{"formula": "RbTlSe", "sg": "R3m", "xc": "DFT-LDA", "Debye temperature (elastic) [K]": 124.0}
{"formula": "xenotime-type GdAsO4", "case": "strained +1.12% in shear between [110] and [001]", "xc": "PBE0", "calculated VBM–CBM gap [eV]": 6.82}
{"formula": "Sr4SSe3", "sg": "P4/mmm", "xc": "DFT-LDA", "calculated E_g^dir [eV]": 1.944}
{"formula": "YNiAuZn", "sg": "R3m", "xc": "SevenNet-l3i5 (machine-learned potential)", "wavenumber of the lowest-lying optical phonon at the Brillouin zone centre (negative if imaginary) [cm-1]": 94.81}
{"formula": "TlErTe2", "sg": "R-3m", "xc": "MACE-MPA-0 (machine-learned potential)", "remark": "not the ground state", "V/N [Å³ per atom]": 34.8}
{"formula": "Si5C", "sg": "P3m1", "case": "under 4 GPa", "xc": "HSEsol", "density of states within about 0.2 eV of the Fermi energy [states/eV per atom]": 0.050}
{"formula": "K3NbS4", "sg": "I-43m", "case": "lattice parameters set to Tl3NbS4 values", "xc": "HSE06 hybrid DFT", "calculated VBM–CBM gap [eV]": 3.14}
{"formula": "TiIr4Al5", "sg": "P4/mmm", "xc": "HSE06 hybrid DFT", "V/N [Å³ per atom]": 13.9}
{"formula": "NaCa2TaO5", "sg": "Immm", "xc": "MACE-MPA-0 (machine-learned potential)", "wavenumber of the lowest-lying optical phonon at the Brillouin zone centre (negative if imaginary) [cm-1]": -97.20}
{"formula": "Ta3Li2", "sg": "I4/mmm", "case": "lattice parameters set to Ta3Cu2 values", "xc": "HSE06 hybrid DFT", "wavenumber of the lowest-lying optical phonon at the Brillouin zone centre (negative if imaginary) [cm-1]": 94.12}
{"formula": "In8As5Sb3", "sg": "R3m", "xc": "HSE06 hybrid DFT", "calculated VBM–CBM gap [eV]": 0.00}
{"formula": "RuPtCoNi5", "sg": "P4/mmm", "xc": "SevenNet-0 (machine-learned potential)", "wavenumber of the lowest-lying optical phonon at the Brillouin zone centre (negative if imaginary) [cm-1]": 91.14}
{"formula": "Sr3Al2SnGe", "sg": "Imm2", "xc": "HSE06 hybrid DFT", "remark": "without LO-TO splitting", "top zone-centre optical mode [cm-1]": 396}
{"formula": "B4P2AsSb", "sg": "Pmm2", "xc": "r2SCAN meta-GGA", "V/N [Å³ per atom]": 13.6}
{"formula": "MoCu", "sg": "P21/m", "case": "on the lattice of MoAg", "xc": "DFT (PBEsol)", "density of states within about 0.2 eV of the Fermi energy [states/eV per atom]": 0.583, "Drude plasma energy ħω_p averaged over directions [eV]": 4.797, "mean ρ_0 × λ over crystal directions [10⁻¹⁶ Ω m²]": 11.44}
{"formula": "CsK4CuO2Se", "sg": "P4/mmm", "case": "+0.75% strain applied along the [001] axis", "xc": "DFT (PBEsol)", "remark": "without LO-TO splitting", "top zone-centre optical mode [cm-1]": 624}